DFT results

Crystal	Symmetry	System	Functional	Result
rhombohedral Bi2 Fe1 Se4	R-3m	2D slab, 1L	LDA	D(E) averaged from about 0.2 eV below to about 0.2 eV above E<sub>F</sub> 0.697 states/eV per atom; spin polarization P close to the Fermi level -94.52 %; largest atomic spin magnetic moment 3.266 μB
orthorhombic C1 Si3	Imm2	(1 1 0) facet, thickness t = 6.5 Å	GGA-PBEsol	D(E) averaged from about 0.2 eV below to about 0.2 eV above E<sub>F</sub> 0.244 states/eV per atom